Computed values

crystal	symmetry	case	functional	remark	ΔE_sub [eV]
CdO	P3m1	In substituting for Cd (site 2 of 6), 1 in 24	r2SCAN	doubtful	-1.32
Y3Pd2Zn	No. 123	substitutional Li impurity at the Pd site (LiPd), 1 in 8	AM05	doubtful: it includes the strain energy of another functional's geometry	1.67
Ti2Sn3S6Se4	No. 156	substitutional Bi impurity at the Se site (BiSe) (site 1 of 4), 1 in 12	r2SCAN+D3(BJ)	doubtful: a label or description may not fit the structure that was computed	1.69
TlCu2InCl6	No. 148	substitutional Ge impurity at the In site (GeIn), 1 in 4	HSE06	doubtful: it includes the strain energy of another functional's geometry	2.41
IrSF	-	substitutional Ni impurity at the Ir site (NiIr) in a sheet, 1 in 12	r2SCAN+rVV10	-	-0.33
ZrTaN3	No. 62	substitutional Ru impurity at the Ta site (RuTa), 1 in 8	r2SCAN+D3(BJ)-ATM	doubtful: it includes the strain energy of another functional's geometry	5.43
NbMoAlC	P63mc	V substituting for Mo, 1 in 8	r2SCAN	-	-0.79
TiV3C2P2	No. 156	substitutional Se impurity at the P site (Se_P) (next to 3 Ti and 3 V), 1 in 8	rev-vdW-DF2	doubtful: it includes the strain energy of another functional's geometry	0.46
SrIrZn2	No. 194	substitutional Au impurity at the Zn site (AuZn), 1 in 16	optPBE-vdW	doubtful: it includes the strain energy of another functional's geometry	0.00
Mn4Ir7Ge6	No. 229	substitutional Ag impurity at the Ir site (AgIr) (6-fold site), 1 in 14	rev-vdW-DF2	not the ground state; doubtful: it includes the strain energy of another functional's geometry	2.20
Cu2SnS3	No. 9	substitutional Bi impurity at the S site (BiS) (site 3 of 3), 1 in 18	MACE-MPA-0+D3(BJ) (machine-learned potential)	-	1.81
Co2HfSi2	No. 139	substitutional Fe impurity at the Si site (FeSi), 1 in 10	AM05	doubtful: it includes the strain energy of another functional's geometry	2.37
MgLaSn2	No. 121	substitutional Au impurity at the Mg site (AuMg), 1 in 8	BLYP	doubtful: it includes the strain energy of another functional's geometry	0.12
monazite-type LaAsO4	No. 14	substitutional Ge impurity at the As site (GeAs), 1 in 4	BEEF-vdW	doubtful: it includes the strain energy of another functional's geometry	1.10
LaAgCdP2	P3m1	Co substituting for Ag, 1 in 9	MACE-MPA-0 (machine-learned potential)	-	0.38
CuAsO4	I-4	Au substituting for Cu, 1 in 4	PET-OMat-S (machine-learned potential)	-	0.67
YScPt2	No. 11	substitutional Co impurity at the Pt site (CoPt) (10-fold site), 1 in 16	MACE-MPA-0 (machine-learned potential)	-	2.10
Ag2GeSeTe2	No. 8	substitutional B impurity at the Ge site (BGe), 1 in 6	PBEsol	-	0.93
TiSe2	-	substitutional S impurity at the Se site (SSe) in a sheet, 1 in 24	PET-OMat-S (machine-learned potential)	-	-0.29
4Hb-TaSe2	No. 194	substitutional Pd impurity at the Ta site (PdTa) (site 2 of 2), 1 in 12	HSE06+D3(BJ)	-	3.04
B8 AlAs	-	substitutional Ge impurity at the Al site (GeAl), 1 in 24	PBEsol	-	0.94
Rh3Ga4	R-3m	Ir substituting for Rh (14-fold site), 1 in 12	OFR2	doubtful: it includes the strain energy of another functional's geometry	0.54
L12 MnNi3	-	substitutional Ir impurity at the Ni site (IrNi), 1 in 24	PBEsol	-	-0.07
Co2AlSi2	No. 164	substitutional Ru impurity at the Co site (RuCo), 1 in 12	PBEsol	-	0.66